GW (G0W0@r2SCAN) run on cubic BaSi2 (remark: doubtful) finished: calculated bandgap energy = 0.34 eV [observed: BaSi2 (orthorhombic BaSi2 type, Pnma): band gap = 1.3 eV (300 K, indirect)]
r2SCAN0 run on InAlSTe (Pm, monoclinic) finished: calculated bandgap energy = 1.92 eV
DD-RSH-CAM run on RbTlIn2Cl4 (P2/m, monoclinic), +1.2% (010) biaxial strain finished: calculated bandgap energy = 3.74 eV
HSEsol run on TiCr5 (C2/m), -2.4% biaxial strain in the (010) plane finished: calculated bandgap energy = 0.00 eV